r2SCAN on HSE06 geometries run on aluminum nitride, Y at the Al position (YAl), charge +1, spin 1/2, about Cs symmetry, nucleus: Al with 4 N at 1.86 to 1.90 Å, 5.27 Å from the atom with the most spin, mean of 2 alike (remark: the isotropic part lacks core polarization) finished: isotropic ²⁷Al hyperfine coupling a = 1.53 MHz, axial ²⁷Al hyperfine coupling b (A∥ = a + 2b) = 0.18 MHz
HSE06 run on alpha-alumina, vanadium at the Al position, charge +1, spin 1/2, about C1 symmetry, nucleus: Al with 6 O at 1.85 to 1.96 Å, 3.28 Å from the atom with the most spin (remark: the isotropic part lacks core polarization) finished: isotropic ²⁷Al hyperfine coupling a = 9.89 MHz, axial ²⁷Al hyperfine coupling b (A∥ = a + 2b) = 1.15 MHz